Calculated properties

NiAgCu2 (R3m), (11-20) surface, 5.3 Å film | DFT (PBEsol) (remark: doubtful) | spin polarisation near the Fermi level: -43.80 %
MnPdTe4 (C2/m), (010) surface, 6.0 Å film | DFT (PBEsol) | work function: 4.71 eV
ordered In0.2Al0.8P (100) (I-4, #82), film thickness 8.8 Å | DFT (PBEsol) | surface energy: 1.57 J/m2
ZnCdGe2N4 (Pc) | DFT (PBEsol) | hole mass (harmonic mean over directions): 0.448 m_e | energy of mixing from ZnGeN2 and CdGeN2 in the Pna21 structure: 14.91 meV/atom
PbBAsO5 (P3_1, #144), neutral O vacancy (site 2 of 5), relative to the pure elements, supercell of 24 atoms | r2SCAN meta-GGA | formation energy: 2.61 eV
Sc4FeCo3 (100) (I4/mmm, #139), film thickness 10.8 Å | DFT (PBEsol) | calculated band gap: 0.00 eV
ordered Zr0.5Ti0.5Te2 (P2/m, #10), Sn-for-Ti substitution, 1 in every 4 substituted | DFT-LDA | density of states within about 0.4 eV of the Fermi level: 0.419 states/eV per atom
TiVMo2N4 (P3m1, #156) | DFT (PBEsol) | bulk modulus: 346 GPa
ZrOHBr (R3m, #160) | r2SCAN+D3(BJ) | lattice constant a: 3.383 Å | lattice constant c: 17.69 Å | density: 5.345 g/cm³ | mean distance to the nearest neighbour: 2.189 Å | mean distance from O to its 6 nearest neighbours: 2.235 Å
wolframite-type ScNbO4 (P2/c), Au substituting for Nb, 1 in 4 | HSE06 hybrid DFT | lattice constant a: 4.782 Å | lattice constant b: 5.652 Å | lattice constant c: 5.127 Å | mean distance from the doped site to its 6 nearest neighbours: 1.987 Å | change in volume per atom: -0.135 %
In7N2P2Sb3 (R3m, #160), neutral In vacancy (site 1 of 7), relative to the pure elements, supercell of 42 atoms | AM05 (remark: doubtful: it includes the strain energy of another functional's geometry) | formation energy: -0.27 eV
Au2AgIn2Sn (P-4m2, #115), neutral Sn-on-Ag antisite defect, periodic cell with 24 atoms | r2SCAN meta-GGA (remark: doubtful) | density of states within about 0.4 eV of the Fermi level: 0.312 states/eV per atom
CoNi, thin (001)-oriented layer, ~8 Å slab cut parallel to {10-11} of the hexagonal parent structure, with Ir occupying the outermost Co sites | DFT (PBEsol) | net magnetic moment: 0.84 μB/atom
Ga3Al5P8 (Amm2), neutral P interstitial, 32-atom cell, from the pure elements | DFT (PBEsol) | formation energy: 3.18 eV
L12 Ni3In, Au-for-Ni substitution, 1 in every 24 substituted | DFT (PBEsol) | substitution energy: -0.01 eV
Hf4InGa (P4/mcc), neutral In interstitial, 24-atom cell | OFR2 | density of states within about 0.4 eV of the Fermi level: 0.779 states/eV per atom